compound, space group, case, theory, remark, result
Y2PtZn, P4/mmm, -0.5% biaxial strain in the (001) plane, r²SCAN, without LO-TO splitting, highest optical phonon frequency at Γ 188 1/cm
Hf1 Mo1 N2, "P-6m2, #187", -, PET-OMAD-S (machine-learned potential), -, ΔEf -1.1 eV atom⁻¹